[DFT (r2SCAN)] tetragonal Al₂Ni₂RhIrTi₂ (P4̄m2), titanium-site niobium, 1 in 8: density of states within about 0.4 eV of the Fermi energy = 0.777 states/eV per atom
[r2SCAN+rVV10] tetragonal Co₈Si (I4/mmm): density of states within about 0.4 eV of the Fermi energy = 0.755 states/eV per atom, spin polarization near E_F = -62.01 %, maximum site-projected spin moment = 1.853 μB
[DFT (PBEsol)] orthorhombic Al₃Fe₆ZrHf₂ (Immm): bulk elastic modulus = 184 GPa
[DFT (PBEsol)] Y2SiS (I41/amd), neutral S interstitial, 32-atom cell: density of states within about 0.4 eV of the Fermi energy = 0.261 states/eV per atom
[hybrid DFT (HSE06)] orthorhombic ordered Ba₀.₂₅Sr₀.₇₅S (Cmmm), sulfur-site tellurium (next to 1 Ba and 5 Sr), 1 in 16: lattice parameter along the a axis = 8.734 Å, lattice parameter b = 12.38 Å, cell length c = 4.360 Å, avg. dopant–NN distance (6 neighbors) = 3.222 Å, atomic volume change ΔΩ/Ω_0 = 2.112 %
[DFT (r2SCAN)] rhombohedral Ni₃PtCa₂ (R3̄m), calcium-site barium, 1 in 8: density of states within about 0.4 eV of the Fermi energy = 0.725 states/eV per atom
[SOGGA11] trigonal AcLiSbH (P3m1), neutral interstitial oxygen, 32-atom cell, from the pure elements (remark: doubtful: it includes the strain energy of another functional's geometry): formation energy E_f = -2.4 eV
[hybrid DFT (HSE06)] rhombohedral ZrSrPI(112̄0) surface (R3m), 4.0 Å film: calculated VBM–CBM gap = 0.3 eV
[DFT (PBEsol)] trigonal InZr₃CN (P3̄m1), neutral nitrogen vacancy, 36-atom cell, from the pure elements: formation energy E_f = 3.7 eV
[DFT (PBEsol)] tetragonal Sn₃ZnMg₄(110) surface (P4/mmm), 9.1 Å film: WF = 3.8 eV
[DFT (r2SCAN)] scheelite-type YVO4 (I41/a), Ir substituting for V, 25% Ir: total spin moment m_s of the cell = 2 μB, maximum site-projected spin moment = 0.884 μB
[rev-vdW-DF2] Cr (Pm-3n), V substituting for Cr (14-fold site), 1 in 32 (remark: doubtful: it includes the strain energy of another functional's geometry): substitution energy = -0.1 eV